Calculated properties

Crystal & Symmetry & Case & Theory & Maximum first-shell bond length around chlorine [angstrom] & Lattice strain Δd/d_0 of the (001) planes [%] \\
\hline
ordered In₀.₅Al₀.₅Cl₃ & #5 & -0.5% equibiaxial strain in (001) & HSE06+D3 & 2.520 & 0.208 \\
CsRb₂InBr₃Cl & #6 & -1.6% equibiaxial strain in (001) & r2SCAN meta-GGA & 3.538 & 2.056 \\